DFT results

| crystal | space group | system | method | remark | result | lab value |
|---|---|---|---|---|---|---|
| WVO4 | Cmmm | uniaxial strain ε = +2.4% along [100] | WC | - | magnetic moment 0.28 μB/atom | - |
| Mg2Hg2SeTe3 | Fmm2 | - | PET-OMAD-S (machine-learned potential) | without LO-TO splitting | highest zone-center phonon 267 cm-1 | - |
| BaAlGa | P-6m2 | - | PBEsol+D3(BJ) | - | bulk modulus 43 GPa | - |
| In2SeS | P6_3mc | - | PET-OMat-S+D3(BJ) (machine-learned potential) | without LO-TO splitting | highest zone-center phonon 269 cm-1 | - |
| ScAlN2 | P3m1 | - | GW (G₀W₀@PBEsol) | - | calculated band gap 4.14 eV | - |
| CrCl3 | - | sheet, +1.5% biaxial strain in its plane | DFT-LDA | - | magnetic moment 0.75 μB/atom | - |
| CrAu7 | Fm-3m | - | PET-OMat-S (machine-learned potential) | - | volume 17.6 Å³/atom | - |
| BaPbHf2O6 | P4/mmm | - | GGA-PBE | - | formation energy -2.98 eV/atom | - |
| CoCrS2Br2 | - | nanosheet, biaxial strain ε_∥ = +0.5% | GGA-PBE | - | largest spin moment on one atom 2.665 μB; energy relative to the unstrained cell 0.360 meV/atom; mean in-plane stress, positive in tension 0.543 N/m | - |
| half-Heusler YPtBi | - | - | CHGNet 0.3.0 (machine-learned potential) | without LO-TO splitting | highest zone-center phonon 107 cm-1 | - |
| TaMn2 | P63/mmc | +1.6% biaxial strain in the (0001) plane | GGA-PBEsol | - | strain normal to the (0001) plane -1.402 % | - |
| 3C-SiC | F-43m | - | GGA-PBEsol | - | calculated smallest direct gap 4.443 eV | smallest direct gap 6.0 eV (3C, 298 K) |
| Li6AsO5Cl | F-43m | (001) biaxial strain, ε = +1.5% | HSE06@PBE | - | calculated band gap 5.58 eV | - |
| BiTe | Fm-3m | (110) biaxial strain, ε = +1.5% | DFT-LDA | - | lowest optical phonon at the zone centre (negative if imaginary) 97.41 cm⁻¹ | - |
| MgGeSi2P4 | I-4 | - | GGA-PBE | - | density of states within about 0.2 eV of the Fermi level 0.187 states/eV per atom | - |
| MgCrO4 | Cmcm | uniaxial strain ε = -2% along [001] | GGA-PBEsol | - | calculated band gap 2.32 eV | - |
| RhCo3 | P-6m2 | - | GGA-PBE | - | density of states within about 0.2 eV of the Fermi level 1.022 states/eV per atom; mean Fermi velocity 3.185 10⁵ m/s; spin polarisation near the Fermi level -42.69 %; largest spin moment on one atom 1.824 μB; energy relative to the Cmmm structure -7.01 meV/atom | - |
| Ta3Ge | Pm-3m | - | r²SCAN | - | formation energy -0.10 eV/atom | - |
| BeFeNi2 | P4/mmm | (001) biaxial strain, ε = +2.25% | GGA-PBEsol | - | magnetic moment 0.82 μB/atom | - |
| W3ZrSe8 | P-6m2 | - | GFN1-xTB (tight binding) | - | volume 20.1 Å³/atom | - |
| WCu | Pm-3m | - | LAK | - | formation energy 0.72 eV/atom | - |
| GeSe | - | nanosheet, biaxial strain ε_∥ = +1% | HSE06@PBE | - | calculated band gap 1.34 eV | - |
| TiSn2S3Se3 | P3m1 | (0001) biaxial strain, ε = +2.4% | PBE+D3(BJ) | - | strain normal to the (0001) plane -2.041 % | - |
| Cs2LiBiBr6 | Fm-3m | - | GGA-PBEsol | - | lattice constant a 11.05 Å; density 4.725 g/cm³; mean distance to the nearest neighbour 2.951 Å | - |